Computed values

| crystal | case | functional | remark | result |
|---|---|---|---|---|
| reaction cyclo[C(C)CHCHCHCH]* → CHCHC(C)CHCH* on Si-terminated HfSi(210) (axes b < c < a) | - | optB88-vdW//rev-vdW-DF2 | the same calculation in rev-vdW-DF2 missed its lab check | activation barrier from the adsorbed reactant 1.47 eV |
| diamond (C) | O_{C}-V_{C} complex, M_tot = 3 μ_B at q = -1, M_tot = 2 μ_B at q = -2 | HSE06 | the spin is unsure | transition level above valence band (-1/-2) 4.88 eV; transition level below conduction band (-1/-2) 0.41 eV |
| SiHI2 adsorbed on Si-terminated TaSi2(10-12) precovered with 7.9 CH3O per nm² | 1.53 nm² cell | r2SCAN+rVV10//rev-vdW-DF2 | the same calculation in rev-vdW-DF2 missed its lab check on clean surfaces; the surface itself rearranges; the layer rearranges into a lower form than its reference; an adsorbed state may be short-lived; the search may have missed a lower arrangement of the layer; may include a further rebuilding of the surface | change in adsorption energy from the clean surface (positive if weaker) 1.04 eV |
| amorphous HfO2 with 6.7 F per nm² | Cl atom (bonded to Hf, and to Hf of the surface) of intact adsorbed HfCl4, coverage 0.84 per nm² | PBEsol ΔSCF on r2SCAN+rVV10 geometries | not checked against measurements; one small patch, and a learned potential made the glass; the surface is metastable, as it has a lower form; a bond of the surface opens | core-level Cl 2p3/2 binding-energy shift (relative to Cl bonded to Hf in gaseous HfCl4) -1.97 eV |